Simulation summary

crystal, symmetry, system, functional, remark, result
NaReO4, I41/a, -, PET-MAD-S 1.6 (machine-learned potential), -, volume 13.7 Å³/atom
rhombohedral scandium orthoaluminate, R3c, -, WC, -, calculated smallest direct gap 4.848 eV
In4AlGaTe6, -, free-standing 2D crystal, HSE06@PBE, doubtful, ionization energy 5.80 eV
SiSn, F-43m, -, MS2, -, volume 27.1 Å³/atom
rhombohedral Bi5Sb3, R3m, -, GGA-PBE, -, volume 35.2 Å³/atom
rhombohedral Eu2ZnAl3, R-3m, -, MACE-MPA-0 (machine-learned potential), -, volume 21.7 Å³/atom
monoclinic InGaAlAs3, Cm, -, GGA-PBE, -, volume 25.5 Å³/atom
cubic TiV2, Fd-3m, "ε_[111] = -1.5%, uniaxial", PET-OMat-S (machine-learned potential), -, "energy relative to the unstrained cell -0.078 meV/atom; uniaxial stress, positive in tension 0.001 GPa"